Formula  Space group  Case  Functional  Remark  Classical capture barrier from the configuration-coordinate curves (electron capture at charge +2) [eV]
monoclinic HfO2  P21/c  interstitial Hf, net spin 0 μB at charge +2 and 1 μB at charge +1  DD-r²SCAN  a lower electronic state was found; from an extrapolated curve; such barriers missed their lab check, and real ones can be far lower  0.36